First-principles data

DFT-LDA gives Ba2In2AsP (Pmn21) (remark: doubtful: it includes the strain energy of another functional's geometry) a ΔHf of -0.9 eV atom⁻¹.

r2SCAN meta-GGA gives Sc2Ti2Sn2N (#139) a ΔHf of -1.1 eV atom⁻¹.

MACE-MPA-0 (machine-learned potential) predicts that CoPdPt2Cu10 (Pm) has a ΔHf of 0.0 eV atom⁻¹.

MS1 predicts that cubic antiperovskite Ca3SnO has a ΔHf of -1.7 eV atom⁻¹.

vdW-DF3-opt1 gives Sc5Ir4In (#123) a ΔHf of -1.0 eV atom⁻¹.

PET-OMAD-S (machine-learned potential) gives NbIr (Pmma) a ΔHf of -0.5 eV atom⁻¹.

r2SCAN meta-GGA predicts that TaFeRhZn (#216) has a ΔHf of -0.3 eV atom⁻¹.

HSE06 hybrid DFT gives ordered Cd0.8Zn0.2O (#160) (remark: doubtful: it includes the strain energy of another functional's geometry) a ΔHf of -1.1 eV atom⁻¹.

PET-OMat-S (machine-learned potential) predicts that ordered FeAsTe0.25Se0.75 (#1) has a ΔHf of -0.3 eV atom⁻¹.

r2SCAN+rVV10 predicts that Cu3NiAl4 (#123) (remark: doubtful: it includes the strain energy of another functional's geometry) has a ΔHf of -0.3 eV atom⁻¹.

OFR2 predicts that Ga4Al4As6BiSb (#6) (remark: doubtful: it includes the strain energy of another functional's geometry) has a ΔHf of -0.3 eV atom⁻¹.

GAM gives CoSn2 (#140) (remark: doubtful: it includes the strain energy of another functional's geometry) a ΔHf of -0.1 eV atom⁻¹.

MS-B86bl gives Sr2Ag2In (#15) (remark: doubtful: it includes the strain energy of another functional's geometry) a ΔHf of -0.4 eV atom⁻¹.

r2SCAN meta-GGA gives ordered Na0.25Li0.75H3Si2O6 (#1) a ΔHf of -2.2 eV atom⁻¹.

r2SCAN+SOC predicts that fluorite-type PtSn2 (#225) has a ΔHf of -0.4 eV atom⁻¹.

DFT (PBEsol) gives TaRu2In (#225) a ΔHf of -0.3 eV atom⁻¹.

MS0 predicts that Ti3TaC3 (#63) (remark: doubtful: it includes the strain energy of another functional's geometry) has a ΔHf of -0.8 eV atom⁻¹.

MACE-MPA-0 (machine-learned potential) predicts that RhSn2 (Fm-3m) has a ΔHf of -0.4 eV atom⁻¹.

SevenNet-0 (machine-learned potential) gives beta-Sr2SiO4 (#14) a ΔHf of -3.1 eV atom⁻¹. Experiment gives Sr2SiO4 (P21/c) a formation enthalpy of -2329 kJ/mol (monoclinic).

MS1 gives YScPd (Pnma) (remark: doubtful: it includes the strain energy of another functional's geometry) a ΔHf of -0.7 eV atom⁻¹.

DFT-LDA predicts that Ag3SbO4 (#218) (remark: doubtful: it includes the strain energy of another functional's geometry) has a ΔHf of -0.7 eV atom⁻¹.

HSE06 hybrid DFT predicts that Ca2MgSbBi (#36) has a ΔHf of -0.9 eV atom⁻¹.

vdW-DF3-opt2 gives Sc2AlB3N6 (#157) a ΔHf of -1.0 eV atom⁻¹.

r2SCAN meta-GGA predicts that CdPbAsSb (#9) has a ΔHf of 0.0 eV atom⁻¹.

r2SCAN+D3(BJ) gives a 2D form of InGa2Te2Se (#8) (1-layer-thick film) a ΔHf of -0.4 eV atom⁻¹.

WC predicts that Ti2CrIr (P4/mmm) (remark: doubtful: it includes the strain energy of another functional's geometry) has a ΔHf of -0.5 eV atom⁻¹.

DFT (PBEsol) predicts that NbIrCuAl (#216) has a ΔHf of -0.5 eV atom⁻¹.

r2SCAN meta-GGA gives NaAlPo2 (I4/mcm) a ΔHf of -0.6 eV atom⁻¹.

vdW-DF3-opt2 gives In4GeS3 (#59) (remark: doubtful: it includes the strain energy of another functional's geometry) a ΔHf of -0.4 eV atom⁻¹.

r2SCAN meta-GGA predicts that Cd4Hg2SeSTe4 (C222) has a ΔHf of -0.5 eV atom⁻¹.

r2SCAN+rVV10+SOC gives LaInPo2 (Amm2) (remark: doubtful: it includes the strain energy of another functional's geometry) a ΔHf of -1.0 eV atom⁻¹.

r2SCAN+SOC gives TiTa4Mo5 (#123) (remark: doubtful: it includes the strain energy of another functional's geometry) a ΔHf of -0.2 eV atom⁻¹.